Computed values

1. cubic CoNi3V8 (Pm-3m): r²SCAN (remark: doubtful: it includes the strain energy of another functional's geometry) ΔH_f 0.43 eV atom⁻¹
2. B2NAs (C2/m), -2% biaxial strain in the (001) plane: r²SCAN (remark: doubtful) electronic density of states near the Fermi level (within about 0.2 eV) 0.110 states/eV per atom
3. MgMnSeTe (Pm), +2% uniaxial strain along [001], other dimensions held: GGA-PBEsol magnetic moment 0.00 μ_B/atom
4. CuPt-ordered GaAlAs2, +1.2% strain applied along the [0001] axis: PBE0@PBE computed E_gap 2.21 eV
5. tetragonal VWN2Se2 (P4/mmm), under biaxial strain of +3% in the (001) plane: r²SCAN+rVV10 magnetic moment 0.29 μ_B/atom
6. tetragonal NaInTe2 (I4/mcm): GGA-PBE average electron effective mass 0.23 m_e
7. rhombohedral CuAl (R-3m): revPBE electronic density of states near the Fermi level (within about 0.2 eV) 0.352 states/eV per atom
8. tetragonal Sc4InN5 (I4/mmm): GGA-PBEsol volume per atom 11.5 A^3/atom
9. hexagonal WMoCo6 (P-6m2), +2% strain applied along the [11-20] axis: GGA-PBE volume per atom 11.6 A^3/atom
10. trigonal Co2NiSi6 (P-3m1): LDA electronic density of states near the Fermi level (within about 0.2 eV) 0.229 states/eV per atom
11. trigonal TiW2CN2 (P3m1), at 2 gigapascals: r²SCAN electronic density of states near the Fermi level (within about 0.4 eV) 0.474 states/eV per atom
12. Cd5S3Te2 (R3m): r²SCAN volume per atom 29.1 A^3/atom
13. trigonal SnTiS2Se2 (P3m1), under biaxial strain of +1% in the (0001) plane: B3LYP (remark: doubtful: the step to a band edge, which was taken from another method's bands, may not hold here) computed smallest direct gap 1.474 eV
14. monoclinic ZrSnSe4 (P2/m): GGA-PBEsol (remark: doubtful: it includes the strain energy of another functional's geometry) ΔH_f -0.84 eV atom⁻¹
15. tetragonal La3Sc3In2C2 (P-4m2): PET-MAD-S 1.6 (machine-learned potential) volume per atom 23.8 A^3/atom
16. monoclinic CuZn5O6 (Cm): BLYP (remark: doubtful) volume per atom 12.8 A^3/atom